Calculated properties

Formula & Space group & Theory & Result \\
\hline
orthorhombic La$_{3}$Zn$_{2}$Si$_{3}$ & No. 63 & r²SCAN & atomic volume 23 Å³/atom \\
orthorhombic AlSbO$_{4}$ & No. 30 & r²SCAN & abs(C$_{Q}$) for Sb 161 MHz; Sb NQR frequency ν$_{NQR}$ (highest line) 47.0 MHz \\
F₂RuY₂ & I4/mmm & r²SCAN & ρλ along the worst axis 328 ×10⁻¹⁶ Ω m² \\
orthorhombic Ti$_{9}$Nb$_{4}$Al$_{11}$ & No. 65 & r²SCAN & main component V$_{zz}$ of the EFG tensor at Nb 1.40 ×10²¹ V/m²; asymmetry parameter of the electric field gradient at Nb 0.93; abs(C$_{Q}$) for Nb 10.8 MHz; Nb NQR frequency ν$_{NQR}$ (highest line) 1.67 MHz \\
CaMgAu4 & P6/mmm & r²SCAN & Au–Au nearest-neighbor distance 2.68 angstrom; nearest-neighbour Mg–Au distance 3.07 angstrom; nearest-neighbour Ca–Au distance 3.25 angstrom \\
trigonal Rb$_{3}$CaSn$_{2}$Br$_{9}$ & No. 164 & r²SCAN+rVV10 shifted to the HSE06 gap & theoretical absorption edge offset above E$_{g}$ 0.10 eV; absorption threshold for vertical transitions at α = 10 μm⁻¹ 3.02 eV; α$_{direct}$ at λ = 589 nm 0.00 per μm; photovoltaic efficiency limit of a 0.5 μm film from direct optical transitions 8.9 % \\
monoclinic Ca$_{4}$Ag$_{5}$Si$_{3}$ & No. 8 & r²SCAN & ρλ along the worst axis 104 ×10⁻¹⁶ Ω m² \\
orthorhombic Sc$_{2}$HfNi$_{4}$Si$_{4}$ & No. 71 & r²SCAN & modulus of rigidity 109 GPa; Young's modulus 266 GPa; Poisson's ratio (μ) 0.23; ρ$_{calc}$ 6.67 g/cm^3; bulk modulus 163 GPa; universal anisotropy index A^U 0.04 \\
tetragonal CsAcW$_{2}$O$_{7}$ & No. 123 & r²SCAN+U & nearest-neighbour W–O distance 1.74 angstrom; nearest-neighbour Ac–O distance 2.69 angstrom; nearest-neighbour Cs–O distance 3.21 angstrom \\
dhcp Al & - & r²SCAN & C11 153 GPa; C12 65.9 GPa; C13 58.0 GPa; C33 154 GPa; C44 38.7 GPa \\
orthorhombic CaPd$_{2}$Sn & No. 59 & r²SCAN & plasma frequency ω$_{p}$ 4.87 eV; rms band velocity at the Fermi level 7.14 ×10⁵ m/s; ρ·λ 15.7 ×10⁻¹⁶ Ω m²; minimum unscreened plasma frequency 3.10 eV; highest plasma frequency ω$_{p}$ in any direction 6.08 eV; ρλ product along the best axis 11.2 ×10⁻¹⁶ Ω m² \\
trigonal NaLaEuF$_{6}$ & No. 143 & r²SCAN & atomic volume 14 Å³/atom \\